DFT results

According to GGA-PBE, AgCuCl2 [P3m1] (+3.6% biaxial strain in the (0001) plane) has an out-of-plane strain normal to (0001) of -3.465 %.
According to GGA-PBEsol, tetragonal barium titanium oxide [P4mm] has a theoretical E<sub>g</sub> (direct) of 2.242 eV. In the lab, it shows a smallest direct gap of 3.05 eV (tetragonal, single crystal, 298 K, from k^2 extrapolation, optical absorption edge).